DFT results

r2SCAN+rVV10 predicts that a Ta atom (bonded to 5 N, and to 3 W of the surface) of intact adsorbed Ta(NMe2)5 on clean W(110) (at a coverage of 0.88/nm²) (remark: partly dissociated, with a bond stretched by over 18%; at best metastable, as a reacted form is lower) has a shortest bond length Ta-N of 2.05 Å, a longest bond length Ta-N of 2.54 Å, a shortest bond length Ta-W (to the surface) of 2.93 Å, a longest bond length Ta-W (to the surface) of 3.51 Å and a height above the adsorbate-free surface's top heavy atom of 2.6 Å.
r2SCAN predicts that polar orthorhombic (Pca21) Hf0.5Zr0.5O2 with Ca on 3.12% of the cation sites, compensating vacancies on 1.56% of the O sites and uncompensated vacancies on 1.56% of the O sites (stress-free, one quasi-random Zr16Hf15CaO62 cell) (remark: not checked against measurements) has a mean static permittivity (at fixed strain) of 24.4, a mean optical permittivity of 5.00, a static permittivity along the long axis a (at fixed strain) of 21.4, a static permittivity along b (at fixed strain) of 26.0 and a static permittivity along the polar axis c (at fixed strain) of 25.9.